Calculated properties

amorphous In-Ga-Zn oxide (In:Ga:Zn = 1:1:2), O vacancy holding one H (charge 0; as H on metal; the missing O was bonded to 1 In, 1 Ga and 2 Zn; nearest metals In at 2.0 Å, In at 2.0 Å, Zn at 2.1 Å, Ga at 2.6 Å and Zn at 3.3 Å) | HSE06 (remark: not checked against measurements; a learned potential made the glass; it may ionize in a larger cell) | energy of charge state q minus the mean energy of states q−1 and q+1 (q is never stable when positive): 0.99 eV
low-density a-InGaZnO4 (ρ = 5.53 g/cm³), O vacancy (charge +1; the missing O was bonded to 2 In and 1 Ga; nearest metals In at 1.9 Å, In at 2.2 Å, Ga at 2.9 Å, Ga at 3.2 Å and Zn at 3.2 Å) | HSE06 (remark: not checked against measurements; a learned potential made the glass) | energy of charge state q minus the mean energy of states q−1 and q+1 (q is never stable when positive): 0.36 eV
amorphous Ga-Zn oxide (Ga:Zn = 2:1), O vacancy (charge +1; the missing O was bonded to 2 Ga and 2 Zn; nearest metals Ga at 1.8 Å, Ga at 2.0 Å, Zn at 2.5 Å, Zn at 2.5 Å and Zn at 2.8 Å) | HSE06 (remark: not checked against measurements; a learned potential made the glass) | energy of charge state q minus the mean energy of states q−1 and q+1 (q is never stable when positive): 0.72 eV
amorphous multicomponent oxide with In, Ga and Zn cations in a mole ratio of 1:3:6, O vacancy (charge +1; the missing O was bonded to 1 In, 1 Ga and 1 Zn; nearest metals In at 2.1 Å, Ga at 2.2 Å, Zn at 2.4 Å, Zn at 3.2 Å and Ga at 3.2 Å) | HSE06 (remark: not checked against measurements; a learned potential made the glass; it may ionize in a larger cell) | energy of charge state q minus the mean energy of states q−1 and q+1 (q is never stable when positive): 0.26 eV
am-Ga2O3, O vacancy (charge +1; the missing O was bonded to 3 Ga; nearest metals Ga at 1.7 Å, Ga at 2.0 Å, Ga at 2.8 Å, Ga at 3.1 Å and Ga at 3.4 Å) | HSE06 (remark: not checked against measurements; a learned potential made the glass; it may ionize in a larger cell) | energy of charge state q minus the mean energy of states q−1 and q+1 (q is never stable when positive): 1.42 eV
amorphous Ga-Zn oxide (Ga:Zn = 1:1), O vacancy (charge +1; the missing O was bonded to 2 Ga and 1 Zn; nearest metals Ga at 1.6 Å, Zn at 2.6 Å, Ga at 2.7 Å, Ga at 3.1 Å and Zn at 3.2 Å) | HSE06 (remark: not checked against measurements; a learned potential made the glass) | energy of charge state q minus the mean energy of states q−1 and q+1 (q is never stable when positive): 1.24 eV
amorphous multicomponent oxide with In, Ga and Zn cations in a mole ratio of 2:3:1, O vacancy (charge +1; the missing O was bonded to 2 Ga and 1 Zn; nearest metals Ga at 1.8 Å, Ga at 1.8 Å, Zn at 2.7 Å, Ga at 3.5 Å and Zn at 3.5 Å) | HSE06 (remark: not checked against measurements; a learned potential made the glass) | energy of charge state q minus the mean energy of states q−1 and q+1 (q is never stable when positive): 1.65 eV
amorphous multicomponent oxide with In, Ga and Zn cations in a mole ratio of 1:3:2, O vacancy (charge +1; the missing O was bonded to 1 In and 2 Zn; nearest metals In at 2.0 Å, Zn at 2.0 Å, Zn at 2.5 Å, In at 3.4 Å and In at 3.4 Å) | HSE06 (remark: not checked against measurements; a learned potential made the glass) | energy of charge state q minus the mean energy of states q−1 and q+1 (q is never stable when positive): 0.54 eV
non-crystalline In-Ga oxide of metal composition In:Ga = 1:1, O vacancy (charge +1; the missing O was bonded to 1 In and 2 Ga; nearest metals Ga at 1.7 Å, In at 1.9 Å, Ga at 2.6 Å, Ga at 3.3 Å and In at 3.4 Å) | HSE06 (remark: not checked against measurements; a learned potential made the glass) | energy of charge state q minus the mean energy of states q−1 and q+1 (q is never stable when positive): 1.68 eV